DFT results

Calculations on a ZrS2/W0.75Mo0.25S2 heterobilayer with r2SCAN+rVV10 with HSE06 band edges (remark: this method failed a lab check: barrier for holes) yield a valence band offset ΔEv (positive if lower in ZrS2) of 0.990 eV.

With r2SCAN+rVV10, we obtain for P63/mmc Ti3Al(20-21) on P-4m2 HgCdTe2(100) [zincblende (110)] (remark: this method failed a lab check: work of separation) a work of interfacial separation of 2.12 J m⁻².

Calculations on a BiOCl/HgI2 heterobilayer with r2SCAN+rVV10 with HSE06 band edges (remark: this method failed a lab check: barrier for holes) yield a valence band offset ΔEv (positive if lower in BiOCl) of 1.70 eV.

With r2SCAN+rVV10, we obtain for CaPS3 in bilayer form (remark: this method failed a lab check: work of separation) an interlayer separation energy of 0.195 J m⁻².

Calculations on Pm-3n Mo3Ga(110) on I4/mcm Ta5Ge3(110) with r2SCAN+rVV10 yield a work of interfacial separation of 5.29 J m⁻², a shortest distance across the interface of 2.52 Å and a contact potential of -1.03 eV.

Calculations on CsCl-type NdZn(110) grown on orthorhombic TiSi(110) with r2SCAN+rVV10 yield a work of interfacial separation of 2.45 J m⁻², a shortest distance across the interface of 2.38 Å and a contact potential of -0.619 eV.

With r2SCAN+rVV10, we obtain for W(110) in contact with Mo2C(111) a work of separation (WoS) of 4.54 J m⁻², a work of adhesion (capped at twice the metal surface energy) of 4.54 J m⁻², a contact angle θ of 80.8 degrees and an interface distance d_int of 1.76 Å.

With r2SCAN+rVV10 with HSE06 band edges, we obtain for hexagonal BaAgSb(0001) deposited on rhombohedral Bi2GeTe4(0001) a valence band offset ΔEv (positive if lower in Bi2GeTe4) of 1.58 eV and a conduction band offset ΔEc (positive if lower in Bi2GeTe4) of 1.59 eV.